CaPd3P (Aea2, No. 41) by r2SCAN meta-GGA => intermediate-to-maximum principal plasma frequency ratio 0.93, solar absorptivity of a planar surface 49 %, T_vis (daylight, 200 nm thick film) 0.00 %, −ε1/ε2 at 555 nm 0.05, reflectivity R(λ = 555 nm) 46 %, reflectance contrast between polarisations at 555 nm 8 points